Relaxed structures from a DFT study of Ti on Ta's site at the 1/2⟨111⟩ 71° mixed dislocation in Ta (Im-3m)

They can include metastable forms and reference structures, such as a clean host or a free molecule. Learned potentials proposed many of the starting structures, and made any amorphous part.

The defect in the dipole's cell (Ta413Ti), relaxed in PBEsol with the first 225 atoms held:
414
Lattice="30.8487 0 -0.4737 1.2608 27.9065 0.4453 0 0 8.5265" pbc="T T T"
Ta 30.353 10.195 -0.191
Ta 22.396 5.496 -0.124
Ta 30.56 5.538 -0.113
Ta 26.447 7.771 -0.126
Ta 18.468 7.927 -0.065
Ta 22.48 10.155 -0.084
Ta 14.782 10.532 0.032
Ta 14.874 15.332 0.028
Ta 7.152 10.682 0.148
Ta 10.999 13.112 0.087
Ta 7.092 15.407 0.147
Ta 3.541 8.005 0.234
Ta 10.897 8.396 0.165
Ta 3.28 12.8 0.208
Ta 4.018 3.467 0.433
Ta 8.194 5.916 0.442
Ta 8.321 1.388 0.553
Ta 12.544 3.618 0.685
Ta 25.112 5.465 0.83
Ta 16.938 5.655 0.817
Ta 29.119 7.811 0.797
Ta 25.105 10.104 0.831
Ta 21.11 7.844 0.857
Ta 17.312 10.373 0.935
Ta 13.34 8.198 1.018
Ta 13.573 13.009 0.996
Ta 13.613 17.757 0.997
Ta 9.647 20.142 1.04
Ta 5.534 22.376 1.026
Ta 9.606 24.735 1.019
Ta 5.402 26.893 0.951
Ta 6.077 8.172 1.098
Ta 9.707 10.812 1.052
Ta 5.829 12.969 1.112
Ta 9.69 15.467 1.05
Ta 5.74 17.719 1.105
Ta 13.751 26.983 1.077
Ta 2.086 10.318 1.183
Ta 2.459 5.63 1.303
Ta 2.677 1.157 1.415
Ta 6.875 3.611 1.431
Ta 11.108 1.388 1.567
Ta 15.388 3.482 1.689
Ta 11.217 5.923 1.664
Ta 27.736 10.117 1.745
Ta 27.831 5.48 1.782
Ta 19.676 5.563 1.765
Ta 23.771 7.785 1.788
Ta 19.88 10.25 1.843
Ta 15.867 8.04 1.885
Ta 8.526 8.387 1.937
Ta 16.119 12.861 1.906
Ta 8.203 26.988 1.936
Ta 12.26 10.707 1.957
Ta 8.401 13.1 2.016
Ta 12.291 15.434 1.957
Ta 8.356 17.796 2.011
Ta 12.322 20.127 1.968
Ta 8.263 22.433 1.974
Ta 12.353 24.729 1.994
Ta 4.626 10.489 2.079
Ta 0.728 12.636 2.148
Ta 4.515 15.278 2.082
Ta 0.925 7.888 2.187
Ta 1.184 3.33 2.306
Ta 5.258 5.752 2.266
Ta 5.515 1.293 2.397
Ta 9.711 3.66 2.478
Ta 13.907 1.295 2.568
Ta 22.396 5.496 2.718
Ta 30.56 5.538 2.73
Ta 14.147 5.773 2.69
Ta 26.447 7.771 2.716
Ta 30.353 10.195 2.651
Ta 18.468 7.927 2.778
Ta 22.48 10.155 2.758
Ta 14.782 10.532 2.874
Ta 10.998 13.112 2.929
Ta 14.874 15.332 2.871
Ta 10.988 17.809 2.925
Ta 10.982 22.448 2.926
Ta 6.848 24.683 2.892
Ta 10.978 27.022 2.926
Ta 10.897 8.396 3.007
Ta 7.152 10.682 2.99
Ta 7.092 15.407 2.989
Ta 6.974 20.103 2.959
Ta 3.541 8.005 3.076
Ta 3.28 12.8 3.051
Ta 4.018 3.467 3.275
Ta 8.194 5.916 3.284
Ta 8.321 1.388 3.396
Ta 12.544 3.618 3.527
Ta 29.119 7.81 3.639
Ta 25.112 5.465 3.672
Ta 16.938 5.655 3.659
Ta 21.11 7.844 3.699
Ta 25.105 10.104 3.673
Ta 17.312 10.373 3.777
Ta 13.573 13.009 3.838
Ta 13.613 17.757 3.839
Ta 5.402 26.893 3.793
Ta 6.078 8.172 3.94
Ta 13.341 8.199 3.86
Ta 9.707 10.812 3.894
Ta 9.69 15.466 3.893
Ta 5.74 17.719 3.947
Ta 9.647 20.142 3.882
Ta 5.534 22.376 3.869
Ta 9.606 24.735 3.861
Ta 13.751 26.983 3.919
Ta 2.086 10.318 4.026
Ta 5.829 12.969 3.954
Ta 2.459 5.63 4.145
Ta 2.677 1.157 4.257
Ta 6.875 3.611 4.273
Ta 11.108 1.388 4.409
Ta 15.388 3.482 4.531
Ta 11.216 5.923 4.506
Ta 27.831 5.48 4.624
Ta 19.676 5.563 4.607
Ta 23.771 7.785 4.63
Ta 27.736 10.117 4.587
Ta 15.867 8.04 4.727
Ta 19.88 10.25 4.685
Ta 16.119 12.861 4.748
Ta 8.527 8.387 4.779
Ta 12.26 10.707 4.799
Ta 12.291 15.434 4.799
Ta 12.322 20.127 4.81
Ta 8.263 22.433 4.816
Ta 12.353 24.729 4.836
Ta 8.203 26.988 4.778
Ta 4.626 10.489 4.921
Ta 8.401 13.1 4.858
Ta 4.515 15.278 4.924
Ta 8.356 17.796 4.853
Ta 0.925 7.888 5.029
Ta 0.728 12.636 4.99
Ta 1.184 3.33 5.148
Ta 5.258 5.752 5.108
Ta 5.515 1.293 5.239
Ta 9.711 3.66 5.32
Ta 13.907 1.295 5.41
Ta 14.147 5.773 5.532
Ta 30.353 10.195 5.493
Ta 22.396 5.496 5.561
Ta 30.56 5.538 5.572
Ta 26.447 7.771 5.558
Ta 18.468 7.927 5.62
Ta 22.48 10.155 5.601
Ta 14.782 10.532 5.716
Ta 14.874 15.332 5.713
Ta 6.848 24.683 5.734
Ta 10.897 8.396 5.849
Ta 7.152 10.682 5.833
Ta 10.999 13.113 5.771
Ta 7.092 15.407 5.831
Ta 10.988 17.809 5.767
Ta 6.974 20.103 5.801
Ta 10.982 22.448 5.768
Ta 10.978 27.022 5.768
Ta 3.541 8.005 5.918
Ta 3.28 12.8 5.893
Ta 4.018 3.467 6.117
Ta 8.194 5.916 6.127
Ta 8.321 1.388 6.238
Ta 12.544 3.618 6.369
Ta 25.112 5.465 6.514
Ta 16.938 5.655 6.501
Ta 21.11 7.843 6.541
Ta 29.119 7.811 6.482
Ta 25.105 10.104 6.515
Ta 17.312 10.373 6.619
Ta 5.402 26.893 6.635
Ta 13.341 8.198 6.702
Ta 9.707 10.812 6.736
Ta 13.573 13.009 6.68
Ta 9.69 15.467 6.735
Ta 13.613 17.757 6.681
Ta 9.647 20.142 6.724
Ta 5.534 22.376 6.711
Ta 9.606 24.735 6.703
Ta 6.077 8.172 6.782
Ta 5.829 12.969 6.796
Ta 5.74 17.719 6.789
Ta 13.751 26.983 6.761
Ta 2.086 10.318 6.868
Ta 2.459 5.63 6.987
Ta 2.677 1.157 7.099
Ta 6.875 3.611 7.115
Ta 11.108 1.388 7.251
Ta 11.217 5.923 7.347
Ta 15.388 3.482 7.373
Ta 19.676 5.563 7.45
Ta 27.736 10.117 7.43
Ta 27.831 5.48 7.467
Ta 23.771 7.785 7.473
Ta 19.88 10.25 7.527
Ta 15.867 8.04 7.57
Ta 8.527 8.387 7.621
Ta 12.26 10.707 7.641
Ta 16.119 12.861 7.591
Ta 12.291 15.434 7.642
Ta 8.203 26.988 7.62
Ta 8.401 13.1 7.7
Ta 8.356 17.796 7.695
Ta 12.322 20.127 7.653
Ta 8.263 22.433 7.659
Ta 12.353 24.729 7.678
Ta 4.626 10.49 7.763
Ta 0.728 12.636 7.832
Ta 4.515 15.278 7.767
Ta 0.925 7.888 7.871
Ta 1.184 3.33 7.99
Ta 5.258 5.752 7.95
Ta 5.515 1.293 8.081
Ta 9.712 3.66 8.162
Ta 13.907 1.295 8.252
Ta 14.147 5.772 8.374
Ta 10.988 17.809 8.61
Ta 6.974 20.103 8.643
Ta 10.982 22.448 8.611
Ta 6.848 24.683 8.577
Ta 10.978 27.022 8.611
Ta 22.343 0.927 -0.161
Ta 18.21 3.346 -0.179
Ta 30.261 14.946 -0.198
Ta 26.487 3.178 -0.104
Ta 26.402 12.45 -0.136
Ta 22.52 14.903 -0.084
Ta 30.691 1.021 -0.036
Ta 18.66 12.711 -0.026
Ta 19.157 22.255 0.098
Ta 23.561 24.292 0.238
Ta 19.367 26.747 0.205
Ta 27.772 26.523 0.363
Ta 27.944 22.001 0.487
Ta 16.732 1.16 0.711
Ta 25.115 0.891 0.831
Ta 20.987 3.243 0.792
Ta 29 12.508 0.768
Ta 25.094 14.806 0.828
Ta 28.936 17.236 0.767
Ta 25.188 19.537 0.751
Ta 29.245 3.231 0.864
Ta 21.219 12.579 0.885
Ta 17.431 15.198 0.94
Ta 21.307 17.373 0.882
Ta 17.623 19.985 0.977
Ta 13.698 22.417 1.038
Ta 1.233 24.449 0.956
Ta 21.951 22.132 1.069
Ta 17.886 24.564 1.095
Ta 1.962 15.115 1.179
Ta 1.701 19.908 1.153
Ta 22.191 26.611 1.192
Ta 26.383 24.246 1.282
Ta 30.581 26.622 1.361
Ta 30.846 22.163 1.494
Ta 19.553 1.024 1.692
Ta 27.689 14.817 1.742
Ta 31.462 17.426 1.677
Ta 27.89 0.925 1.822
Ta 23.74 3.183 1.764
Ta 23.802 12.48 1.798
Ta 19.973 15.047 1.849
Ta 23.831 17.211 1.794
Ta 27.555 19.535 1.82
Ta 16.212 17.662 1.913
Ta 20.222 19.867 1.87
Ta 4.062 24.584 1.925
Ta 4.318 20.024 2.042
Ta 16.418 22.35 1.991
Ta 24.875 21.992 2.116
Ta 20.709 24.428 2.071
Ta 16.545 26.884 2.067
Ta 24.987 26.521 2.192
Ta 29.224 24.303 2.328
Ta 30.261 14.946 2.644
Ta 22.344 0.927 2.682
Ta 26.487 3.178 2.738
Ta 18.21 3.346 2.663
Ta 26.402 12.45 2.706
Ta 26.384 17.109 2.706
Ta 22.746 19.71 2.732
Ta 30.008 19.747 2.656
Ta 30.691 1.022 2.806
Ta 18.66 12.711 2.816
Ta 22.52 14.902 2.757
Ta 18.777 17.536 2.82
Ta 2.57 26.759 2.816
Ta 14.983 20.069 2.899
Ta 2.789 22.283 2.928
Ta 19.157 22.256 2.94
Ta 3.155 17.595 3.046
Ta 15.107 24.668 2.965
Ta 19.366 26.748 3.048
Ta 23.553 24.291 3.078
Ta 27.773 26.525 3.206
Ta 27.916 22 3.326
Ta 16.732 1.16 3.553
Ta 20.988 3.243 3.634
Ta 29 12.508 3.61
Ta 28.937 17.235 3.61
Ta 25.187 19.519 3.597
Ta 25.115 0.89 3.673
Ta 29.245 3.231 3.707
Ta 21.22 12.579 3.727
Ta 25.094 14.806 3.67
Ta 21.308 17.374 3.724
Ta 17.432 15.197 3.782
Ta 17.622 19.985 3.82
Ta 1.232 24.449 3.799
Ta 21.946 22.134 3.911
Ta 13.698 22.417 3.88
Ta 17.887 24.564 3.938
Ta 1.961 15.115 4.021
Ta 1.701 19.909 3.995
Ta 22.188 26.615 4.033
Ta 26.387 24.251 4.128
Ta 30.58 26.621 4.203
Ta 30.844 22.163 4.336
Ta 19.552 1.024 4.535
Ta 31.462 17.427 4.519
Ta 23.74 3.183 4.606
Ta 23.803 12.48 4.641
Ta 27.69 14.818 4.585
Ta 23.832 17.205 4.639
Ta 27.889 0.925 4.665
Ta 19.973 15.047 4.691
Ta 27.556 19.53 4.667
Ta 20.217 19.868 4.712
Ta 16.211 17.661 4.755
Ta 16.418 22.35 4.834
Ta 4.062 24.584 4.768
Ta 4.318 20.024 4.884
Ta 24.874 21.99 4.931
Ta 20.712 24.425 4.916
Ta 16.545 26.884 4.908
Ta 24.986 26.52 5.036
Ta 29.224 24.303 5.171
Ta 22.343 0.927 5.523
Ta 18.21 3.346 5.505
Ta 26.403 12.449 5.548
Ta 30.261 14.946 5.487
Ta 30.01 19.746 5.498
Ta 30.691 1.022 5.648
Ta 26.487 3.178 5.58
Ta 22.52 14.902 5.6
Ta 26.382 17.114 5.551
Ta 22.739 19.699 5.569
Ta 18.66 12.711 5.658
Ta 18.777 17.536 5.662
Ta 14.983 20.069 5.741
Ta 2.569 26.758 5.658
Ta 2.789 22.283 5.77
Ta 19.157 22.255 5.782
Ta 15.107 24.668 5.808
Ta 3.155 17.595 5.888
Ta 23.564 24.286 5.924
Ta 19.367 26.748 5.89
Ta 27.774 26.524 6.047
Ta 27.912 22 6.165
Ta 16.733 1.16 6.395
Ta 25.177 19.552 6.446
Ta 25.115 0.89 6.516
Ta 20.988 3.243 6.477
Ta 29.245 3.231 6.549
Ta 29 12.508 6.453
Ta 25.095 14.806 6.512
Ta 28.937 17.234 6.45
Ta 21.22 12.579 6.569
Ta 17.432 15.198 6.624
Ta 21.306 17.372 6.567
Ta 1.233 24.449 6.641
Ta 17.622 19.984 6.662
Ta 21.949 22.13 6.75
Ta 13.698 22.417 6.722
Ta 1.703 19.909 6.837
Ta 17.886 24.564 6.78
Ta 1.962 15.115 6.864
Ta 22.192 26.61 6.877
Ta 26.385 24.258 6.969
Ta 30.581 26.621 7.046
Ta 30.845 22.164 7.178
Ta 19.552 1.025 7.376
Ta 23.74 3.183 7.448
Ta 27.69 14.817 7.426
Ta 31.463 17.427 7.362
Ta 27.89 0.925 7.507
Ta 23.802 12.48 7.483
Ta 19.973 15.046 7.534
Ta 23.831 17.211 7.48
Ta 27.556 19.528 7.504
Ta 16.211 17.661 7.597
Ta 20.22 19.867 7.555
Ta 4.063 24.584 7.61
Ta 4.319 20.024 7.727
Ta 16.418 22.35 7.676
Ti 24.919 22.003 7.8
Ta 20.713 24.424 7.756
Ta 16.545 26.884 7.751
Ta 24.987 26.519 7.878
Ta 29.226 24.304 8.013
Ta 30.009 19.747 8.341
Ta 26.381 17.113 8.39
Ta 22.743 19.704 8.413
Ta 18.778 17.536 8.505
Ta 2.57 26.758 8.5
Ta 14.983 20.069 8.583
Ta 2.79 22.283 8.612
Ta 15.107 24.668 8.65
Ta 3.156 17.595 8.73

The defect in the dipole's cell (Ta413Ti), relaxed in PBEsol with the first 225 atoms held:
414
Lattice="30.8487 0 -0.4737 1.2608 27.9065 0.4453 0 0 8.5265" pbc="T T T"
Ta 18.21 3.347 -0.18
Ta 26.488 3.178 -0.105
Ta 22.396 5.496 -0.124
Ta 30.56 5.538 -0.113
Ta 26.447 7.771 -0.126
Ta 18.468 7.927 -0.065
Ta 14.782 10.532 0.032
Ta 14.874 15.332 0.028
Ta 7.152 10.682 0.148
Ta 10.999 13.112 0.087
Ta 3.541 8.005 0.234
Ta 10.897 8.396 0.165
Ta 4.018 3.467 0.433
Ta 8.194 5.916 0.442
Ta 8.321 1.388 0.553
Ta 16.731 1.161 0.71
Ta 12.544 3.618 0.685
Ta 20.988 3.244 0.791
Ta 25.112 5.465 0.83
Ta 16.938 5.655 0.817
Ta 29.119 7.811 0.797
Ta 29.246 3.231 0.864
Ta 21.11 7.844 0.857
Ta 17.312 10.373 0.935
Ta 13.34 8.198 1.018
Ta 13.573 13.009 0.996
Ta 13.613 17.757 0.997
Ta 9.647 20.142 1.04
Ta 13.698 22.417 1.038
Ta 9.606 24.735 1.019
Ta 5.402 26.893 0.951
Ta 6.077 8.172 1.098
Ta 9.707 10.812 1.052
Ta 9.69 15.467 1.05
Ta 13.751 26.983 1.077
Ta 2.459 5.63 1.303
Ta 2.677 1.157 1.415
Ta 6.875 3.611 1.431
Ta 11.108 1.388 1.567
Ta 19.551 1.027 1.691
Ta 15.388 3.482 1.689
Ta 11.217 5.923 1.664
Ta 23.741 3.183 1.763
Ta 27.831 5.48 1.782
Ta 19.676 5.563 1.765
Ta 23.771 7.785 1.788
Ta 19.88 10.25 1.843
Ta 15.867 8.04 1.885
Ta 8.526 8.387 1.937
Ta 16.119 12.861 1.906
Ta 16.213 17.662 1.913
Ta 8.203 26.988 1.936
Ta 12.26 10.707 1.957
Ta 8.401 13.1 2.016
Ta 12.291 15.434 1.957
Ta 8.356 17.796 2.011
Ta 12.322 20.127 1.968
Ta 16.417 22.349 1.992
Ta 8.263 22.433 1.974
Ta 12.353 24.729 1.994
Ta 4.626 10.489 2.079
Ta 16.543 26.885 2.065
Ta 0.925 7.888 2.187
Ta 1.184 3.33 2.306
Ta 5.258 5.752 2.266
Ta 5.515 1.293 2.397
Ta 9.711 3.66 2.478
Ta 13.907 1.295 2.568
Ta 26.488 3.178 2.737
Ta 18.21 3.347 2.662
Ta 22.396 5.496 2.718
Ta 30.56 5.538 2.73
Ta 14.147 5.773 2.69
Ta 26.447 7.771 2.716
Ta 18.468 7.927 2.778
Ta 14.782 10.532 2.874
Ta 10.998 13.112 2.929
Ta 14.874 15.332 2.871
Ta 10.988 17.809 2.925
Ta 14.983 20.069 2.899
Ta 10.982 22.448 2.926
Ta 6.848 24.683 2.892
Ta 10.978 27.022 2.926
Ta 10.897 8.396 3.007
Ta 7.152 10.682 2.99
Ta 15.106 24.668 2.965
Ta 3.541 8.005 3.076
Ta 4.018 3.467 3.275
Ta 8.194 5.916 3.284
Ta 8.321 1.388 3.396
Ta 12.544 3.618 3.527
Ta 16.731 1.161 3.552
Ta 20.988 3.244 3.633
Ta 29.119 7.81 3.639
Ta 29.246 3.231 3.706
Ta 25.112 5.465 3.672
Ta 16.938 5.655 3.659
Ta 21.11 7.844 3.699
Ta 17.312 10.373 3.777
Ta 13.573 13.009 3.838
Ta 13.613 17.757 3.839
Ta 5.402 26.893 3.793
Ta 6.078 8.172 3.94
Ta 13.341 8.199 3.86
Ta 9.707 10.812 3.894
Ta 9.69 15.466 3.893
Ta 9.647 20.142 3.882
Ta 13.698 22.417 3.88
Ta 9.606 24.735 3.861
Ta 13.751 26.983 3.919
Ta 2.459 5.63 4.145
Ta 2.677 1.157 4.257
Ta 6.875 3.611 4.273
Ta 11.108 1.388 4.409
Ta 19.551 1.027 4.533
Ta 15.388 3.482 4.531
Ta 11.216 5.923 4.506
Ta 23.74 3.183 4.605
Ta 27.831 5.48 4.624
Ta 19.676 5.563 4.607
Ta 23.771 7.785 4.63
Ta 15.867 8.04 4.727
Ta 19.88 10.25 4.685
Ta 16.119 12.861 4.748
Ta 8.527 8.387 4.779
Ta 12.26 10.707 4.799
Ta 12.291 15.434 4.799
Ta 16.213 17.662 4.755
Ta 12.322 20.127 4.81
Ta 16.417 22.349 4.834
Ta 8.263 22.433 4.816
Ta 12.353 24.729 4.836
Ta 8.203 26.988 4.778
Ta 4.626 10.489 4.921
Ta 8.401 13.1 4.858
Ta 8.356 17.796 4.853
Ta 16.543 26.885 4.907
Ta 0.925 7.888 5.029
Ta 1.184 3.33 5.148
Ta 5.258 5.752 5.108
Ta 5.515 1.293 5.239
Ta 9.711 3.66 5.32
Ta 13.907 1.295 5.41
Ta 18.21 3.347 5.504
Ta 14.147 5.773 5.532
Ta 26.488 3.178 5.58
Ta 22.396 5.496 5.561
Ta 30.56 5.538 5.572
Ta 26.447 7.771 5.558
Ta 18.468 7.927 5.62
Ta 14.782 10.532 5.716
Ta 14.874 15.332 5.713
Ta 14.984 20.069 5.741
Ta 6.848 24.683 5.734
Ta 10.897 8.396 5.849
Ta 7.152 10.682 5.833
Ta 10.999 13.113 5.771
Ta 10.988 17.809 5.767
Ta 10.982 22.448 5.768
Ta 15.106 24.668 5.807
Ta 10.978 27.022 5.768
Ta 3.541 8.005 5.918
Ta 4.018 3.467 6.117
Ta 8.194 5.916 6.127
Ta 8.321 1.388 6.238
Ta 16.731 1.161 6.394
Ta 12.544 3.618 6.369
Ta 20.988 3.244 6.476
Ta 29.246 3.231 6.548
Ta 25.112 5.465 6.514
Ta 16.938 5.655 6.501
Ta 21.11 7.843 6.541
Ta 29.119 7.811 6.482
Ta 17.312 10.373 6.619
Ta 5.402 26.893 6.635
Ta 13.341 8.198 6.702
Ta 9.707 10.812 6.736
Ta 13.573 13.009 6.68
Ta 9.69 15.467 6.735
Ta 13.613 17.757 6.681
Ta 9.647 20.142 6.724
Ta 13.698 22.417 6.722
Ta 9.606 24.735 6.703
Ta 6.077 8.172 6.782
Ta 13.751 26.983 6.761
Ta 2.459 5.63 6.987
Ta 2.677 1.157 7.099
Ta 6.875 3.611 7.115
Ta 11.108 1.388 7.251
Ta 11.217 5.923 7.347
Ta 19.551 1.027 7.376
Ta 23.741 3.183 7.447
Ta 15.388 3.482 7.373
Ta 19.676 5.563 7.45
Ta 27.831 5.48 7.467
Ta 23.771 7.785 7.473
Ta 19.88 10.25 7.527
Ta 15.867 8.04 7.57
Ta 8.527 8.387 7.621
Ta 12.26 10.707 7.641
Ta 16.119 12.861 7.591
Ta 12.291 15.434 7.642
Ta 16.213 17.662 7.598
Ta 8.203 26.988 7.62
Ta 8.401 13.1 7.7
Ta 8.356 17.796 7.695
Ta 12.322 20.127 7.653
Ta 16.417 22.349 7.676
Ta 8.263 22.433 7.659
Ta 12.353 24.729 7.678
Ta 16.543 26.885 7.75
Ta 4.626 10.49 7.763
Ta 0.925 7.888 7.871
Ta 1.184 3.33 7.99
Ta 5.258 5.752 7.95
Ta 5.515 1.293 8.081
Ta 9.712 3.66 8.162
Ta 13.907 1.295 8.252
Ta 14.147 5.772 8.374
Ta 10.988 17.809 8.61
Ta 14.983 20.069 8.584
Ta 10.982 22.448 8.611
Ta 6.848 24.683 8.577
Ta 15.106 24.668 8.65
Ta 10.978 27.022 8.611
Ta 22.343 0.929 -0.163
Ta 30.353 10.195 -0.191
Ta 30.26 14.946 -0.199
Ta 22.479 10.156 -0.083
Ta 26.401 12.445 -0.136
Ta 22.521 14.909 -0.081
Ta 30.69 1.019 -0.036
Ta 18.661 12.715 -0.026
Ta 19.155 22.255 0.099
Ta 3.28 12.801 0.208
Ta 23.548 24.294 0.229
Ta 19.361 26.751 0.204
Ta 27.772 26.521 0.359
Ta 27.881 21.975 0.457
Ta 25.227 19.518 0.729
Ta 25.116 0.89 0.829
Ta 25.104 10.104 0.831
Ta 29 12.505 0.767
Ta 25.092 14.798 0.827
Ta 28.935 17.236 0.767
Ta 21.218 12.583 0.886
Ta 17.434 15.201 0.94
Ta 21.32 17.386 0.886
Ta 17.627 19.984 0.982
Ta 5.531 22.373 1.026
Ta 1.221 24.443 0.954
Ta 5.828 12.97 1.112
Ta 5.736 17.721 1.104
Ta 1.677 19.911 1.142
Ta 21.94 22.143 1.068
Ta 17.882 24.565 1.095
Ta 2.086 10.319 1.183
Ta 1.959 15.116 1.178
Ta 22.186 26.617 1.188
Ta 26.38 24.245 1.272
Ta 30.575 26.617 1.359
Ta 30.828 22.159 1.486
Ta 27.736 10.117 1.746
Ta 27.689 14.81 1.74
Ta 31.459 17.426 1.675
Ta 27.891 0.924 1.82
Ta 23.8 12.48 1.8
Ta 23.843 17.211 1.798
Ta 27.569 19.528 1.821
Ta 19.975 15.054 1.851
Ta 20.234 19.873 1.878
Ta 4.059 24.582 1.923
Ta 4.308 20.025 2.038
Ta 0.729 12.638 2.148
Ta 4.512 15.28 2.081
Ta 24.865 21.986 2.083
Ta 20.702 24.431 2.069
Ta 24.987 26.523 2.188
Ta 29.215 24.299 2.325
Ta 30.263 14.945 2.646
Ta 22.343 0.929 2.679
Ta 30.353 10.195 2.651
Ta 26.401 12.444 2.706
Ta 26.39 17.095 2.705
Ta 30.008 19.741 2.658
Ta 30.691 1.02 2.806
Ta 22.479 10.156 2.759
Ta 18.66 12.715 2.816
Ta 22.52 14.908 2.762
Ta 18.785 17.542 2.824
Ta 22.765 19.719 2.75
Ta 2.566 26.755 2.815
Ta 2.784 22.283 2.924
Ta 19.155 22.254 2.942
Ta 3.28 12.801 3.05
Ta 7.09 15.407 2.989
Ta 3.152 17.597 3.044
Ta 6.971 20.102 2.957
Ta 19.362 26.751 3.047
Ta 23.55 24.292 3.069
Ta 27.773 26.523 3.202
Ta 27.901 21.999 3.312
Ta 29 12.505 3.609
Ta 28.935 17.231 3.61
Ta 25.213 19.515 3.579
Ta 25.116 0.89 3.672
Ta 25.104 10.103 3.674
Ta 21.217 12.583 3.728
Ta 25.094 14.8 3.669
Ta 21.319 17.385 3.728
Ta 17.435 15.201 3.783
Ta 17.631 19.985 3.825
Ta 1.224 24.445 3.795
Ta 5.738 17.72 3.945
Ta 21.944 22.14 3.911
Ta 5.533 22.374 3.867
Ta 17.883 24.564 3.937
Ta 2.087 10.319 4.025
Ta 5.829 12.97 3.954
Ta 1.962 15.116 4.02
Ta 1.697 19.909 3.99
Ta 22.187 26.616 4.03
Ta 26.382 24.251 4.115
Ta 30.577 26.619 4.203
Ta 30.834 22.161 4.328
Ta 31.459 17.426 4.518
Ta 27.736 10.117 4.588
Ta 23.8 12.481 4.642
Ta 27.694 14.808 4.583
Ta 23.84 17.211 4.642
Ta 27.891 0.925 4.663
Ta 19.977 15.056 4.693
Ta 27.564 19.529 4.681
Ta 20.246 19.873 4.723
Ta 4.059 24.583 4.765
Ta 4.514 15.279 4.924
Ta 4.315 20.025 4.881
Ta 24.879 21.989 4.929
Ta 20.704 24.431 4.911
Ta 0.729 12.638 4.99
Ta 24.987 26.523 5.03
Ta 29.213 24.294 5.168
Ta 22.343 0.929 5.521
Ta 30.353 10.195 5.493
Ta 26.402 12.444 5.548
Ta 30.263 14.946 5.488
Ta 26.388 17.094 5.547
Ta 30.009 19.747 5.503
Ta 30.69 1.019 5.648
Ta 22.48 10.156 5.601
Ta 22.522 14.908 5.604
Ta 22.796 19.725 5.603
Ta 18.661 12.715 5.658
Ta 18.788 17.544 5.666
Ta 2.566 26.756 5.657
Ta 7.091 15.407 5.831
Ta 6.972 20.102 5.8
Ta 2.783 22.283 5.767
Ta 19.157 22.253 5.783
Ta 3.28 12.801 5.892
Ta 3.152 17.597 5.886
Ta 23.549 24.294 5.911
Ta 19.362 26.751 5.889
Ta 27.772 26.522 6.044
Ta 27.882 21.975 6.156
Ta 25.261 19.524 6.433
Ta 25.116 0.89 6.514
Ta 25.104 10.103 6.516
Ta 29 12.507 6.452
Ta 25.092 14.797 6.513
Ta 28.933 17.241 6.456
Ta 21.218 12.583 6.57
Ta 17.435 15.201 6.625
Ta 21.325 17.389 6.57
Ta 1.221 24.443 6.638
Ta 17.629 19.984 6.666
Ta 5.532 22.375 6.709
Ta 5.828 12.97 6.796
Ta 5.736 17.72 6.788
Ta 1.696 19.909 6.835
Ta 21.944 22.141 6.752
Ta 17.883 24.565 6.779
Ta 2.087 10.319 6.867
Ta 1.961 15.116 6.862
Ta 22.187 26.618 6.872
Ta 26.38 24.245 6.954
Ta 30.574 26.616 7.044
Ta 30.822 22.156 7.172
Ta 27.736 10.117 7.43
Ta 27.69 14.809 7.425
Ta 31.455 17.429 7.361
Ta 27.891 0.923 7.505
Ta 23.8 12.479 7.484
Ta 19.977 15.055 7.535
Ta 23.847 17.215 7.483
Ti 27.571 19.507 7.518
Ta 20.238 19.874 7.561
Ta 4.057 24.583 7.607
Ta 4.314 20.026 7.724
Ta 0.729 12.638 7.832
Ta 4.513 15.28 7.766
Ta 24.861 21.991 7.769
Ta 20.704 24.432 7.753
Ta 24.987 26.522 7.872
Ta 29.208 24.291 8.009
Ta 29.973 19.749 8.338
Ta 26.394 17.098 8.387
Ta 22.774 19.723 8.436
Ta 18.786 17.542 8.508
Ta 2.565 26.755 8.499
Ta 6.972 20.102 8.642
Ta 2.779 22.282 8.609
Ta 7.09 15.408 8.673
Ta 3.148 17.599 8.728
